First-principles data

Crystal, Symmetry, System, Method, Electron-phonon coupling λ
Ti4Nb4C5N3, R-3m, spin-orbit: if heavy, linear response in r2SCAN, 0.73
Nb2B2C, P-3m1, -, linear response in r2SCAN, 0.64
CuGa2Al2, I4/mmm, spin-orbit: if heavy, linear response in r2SCAN, 0.54
Mg3B5C, P-6m2, spin-orbit: if heavy, linear response in r2SCAN, 0.50